Computed values

PBEsol gives hexagonal BaSrPt2O6 (barium strontium platinum oxide) (P-6m2) a ΔH_f of -1.58 eV atom⁻¹.

PBEsol gives NiZn5O6 (P3m1) (-2% biaxial strain in the (0001) plane) an average volume per atom of 11.5 Å3/atom.

PBEsol predicts that tetragonal SrPbTi2O6 (strontium lead titanium oxide) (I-42m) (remark: doubtful) has a hole effective mass m_h* harmonically averaged over directions of 1.034 m_0.

PET-OMat-S (machine-learned potential) predicts that trigonal InGaAlP3 (indium gallium aluminum phosphide) (P3m1) has a lowest ω_opt(Γ) (< 0 if imaginary) of 58.23 cm-1.

WC gives orthorhombic strontium hafnium oxide (Imma) (under biaxial strain of +3% in the (001) plane) an electron effective mass m* of 0.54 m_0.

r2SCAN gives monoclinic Fe2MnNiB4 (iron manganese nickel boride) (Pm) a calculated electronic band gap of 0.00 eV.

LDA gives MgO2 (Pa-3) (+1% biaxial strain in the (110) plane) (remark: without LO-TO splitting) a highest optical phonon frequency at Γ of 922 cm-1.

PBE predicts that MgZnIn4O8 (F-43m) (-3% biaxial strain in the (001) plane, other dimensions held) has an average nearest-neighbour interatomic distance of 2.045 Å, a distance from magnesium to the closest atom in its first coordination shell of 1.993 Å and a distance from magnesium to the furthest atom in its first coordination sphere of 1.993 Å.